Calculated properties

* delta-CuTi: SCAN density of states within about 0.2 eV of the Fermi energy 1.099 states/eV per atom, Fermi-surface average of v_F 4.063 10⁵ m/s